Computed values

NbSi (No. 63) / DFT-r2SCAN / signed spin polarisation of the current (majority +, minority −): 0.00 % / lowest intraband plasma frequency over all polarization directions: 4.70 eV / largest plasma energy ħω_p along any direction: 6.71 eV / resistivity scaling figure of merit ρ_0 × λ: 10.1 10⁻¹⁶ Ω m² / ρ_0λ along the optimal transport axis: 6.5 10⁻¹⁶ Ω m² / product of bulk resistivity and mean free path along the least favourable axis: 14.1 10⁻¹⁶ Ω m²
KSrNb2O6 (P4/mmm) / DFT-r2SCAN / ΔH_f: -2.98 eV atom⁻¹